{"compound": "SrAgZnSi2", "space_group": "#119", "system": "Al_Zn defect, 1 in 5", "method": "DFT (PBEsol)", "substitutional energy [eV]": -0.03}
{"compound": "ordered PbS0.625Se0.375", "space_group": "#10", "system": "Br_Se defect (site 1 of 2), 1 in 6", "method": "hybrid DFT (HSE06)", "remark": "doubtful: it includes the strain energy of another functional's geometry", "substitutional energy [eV]": 0.35}
{"compound": "Al8As7Sb", "space_group": "Pmm2", "system": "Hg substituting for Al (site 6 of 6), 1 in 16", "method": "DFT (LDA)", "remark": "doubtful: it includes the strain energy of another functional's geometry", "substitutional energy [eV]": 1.45}
{"compound": "kutnohorite CaMnC2O6", "system": "Bi_Ca defect, 1 in 4", "method": "WC", "remark": "doubtful: it includes the strain energy of another functional's geometry", "substitutional energy [eV]": 7.49}
{"compound": "InGa2", "space_group": "Fd-3m", "system": "Hg substituting for In, 1 in 8", "method": "AM05", "remark": "doubtful: it includes the strain energy of another functional's geometry", "substitutional energy [eV]": 0.02}
{"compound": "gamma-nickel orthosilicate", "system": "Fe_Ni defect, 1 in 8", "method": "DFT (PBEsol)", "substitutional energy [eV]": -0.50}
{"compound": "hexagonal magnesium diboride", "system": "Cr_Mg defect, 1 in 8", "method": "hybrid DFT (HSE06)", "remark": "doubtful: it includes the strain energy of another functional's geometry", "substitutional energy [eV]": -0.61}
{"compound": "AgAl", "space_group": "R-3m", "system": "Cd substituting for Al (next to 3 Ag and 9 Al), 1 in 16", "method": "DFT (LDA)", "remark": "doubtful: it includes the strain energy of another functional's geometry", "substitutional energy [eV]": 0.55}
{"compound": "rutile NiF2", "space_group": "P42/mnm", "system": "Cu substituting for Ni, 1 in 8", "method": "DFT (PBEsol)", "substitutional energy [eV]": 0.59}
{"compound": "MnFeRh4Al2", "space_group": "P4/mmm", "system": "Co substituting for Mn, 1 in 4", "method": "SevenNet-0 (machine-learned potential)", "substitutional energy [eV]": 0.55}
{"compound": "TiCoGe", "space_group": "#157", "system": "Mo_Ge defect (next to 3 Co and 6 Ti), 1 in 9", "method": "DFT (r2SCAN)", "remark": "doubtful: the reference from which the result counts may be unsound", "substitutional energy [eV]": 3.24}
{"compound": "3R-gallium selenide", "system": "Ru_Ga defect (site 2 of 2), 1 in 14", "method": "r2SCAN+D3(BJ)", "substitutional energy [eV]": 2.95}
{"compound": "CaLa2Ni4Ga2", "space_group": "C2/m", "system": "Co substituting for Ni (4-fold site), 1 in 12", "method": "DFT (r2SCAN)", "substitutional energy [eV]": 0.82}
{"compound": "Ba2P7Br", "space_group": "#11", "system": "As_P defect (site 5 of 5), 1 in 28", "method": "PET-OMat-S (machine-learned potential)", "substitutional energy [eV]": 0.27}
{"compound": "FrSnTe3", "space_group": "#2", "system": "Bi_Sn defect, 1 in 6", "method": "hybrid DFT (HSE06)", "remark": "doubtful: it includes the strain energy of another functional's geometry", "substitutional energy [eV]": 1.03}
{"compound": "Pd2BiTe3", "space_group": "#164", "system": "I_Te defect, 1 in 18", "method": "r2SCAN+SOC", "remark": "doubtful: it includes the strain energy of another functional's geometry", "substitutional energy [eV]": 0.21}
{"compound": "Hg7ZnTe8", "space_group": "Pm", "system": "As substituting for Te (site 4 of 8), 1 in 16", "method": "r2SCAN+SOC", "remark": "doubtful: it includes the strain energy of another functional's geometry", "substitutional energy [eV]": 0.77}
{"compound": "HfW2O8 (hafnium tungstate)", "space_group": "#164", "system": "Mo_W defect, 1 in 6", "method": "hybrid DFT (HSE06)", "remark": "doubtful: it includes the strain energy of another functional's geometry", "substitutional energy [eV]": 0.42}
{"compound": "La2PtPd5", "space_group": "#55", "system": "Co_Pt defect, 1 in 4", "method": "DFT (PBEsol)", "substitutional energy [eV]": 2.13}
{"compound": "Hf3Pd5", "space_group": "P4/mmm", "system": "Zn substituting for Pd (site 2 of 3), 1 in 20", "method": "SevenNet-l3i5 (machine-learned potential)", "substitutional energy [eV]": 0.70}
{"compound": "Ni3ZnAl2", "space_group": "#123", "system": "Cu_Al defect, 1 in 8", "method": "r2SCAN+SOC", "remark": "doubtful: it includes the strain energy of another functional's geometry", "substitutional energy [eV]": 1.33}
{"compound": "SrHfP2", "space_group": "#160", "system": "Ge_P defect (6-fold site), 1 in 14", "method": "DFT (PBEsol)", "substitutional energy [eV]": 1.90}
{"compound": "tetragonal tungsten trioxide", "space_group": "#130", "system": "Zn_W defect, 1 in 8", "method": "r2SCAN+rVV10", "substitutional energy [eV]": 11.49}
{"compound": "Sr5Pt2Sn", "space_group": "#69", "system": "Ni_Pt defect, 1 in 8", "method": "DFT (PBEsol)", "substitutional energy [eV]": 1.87}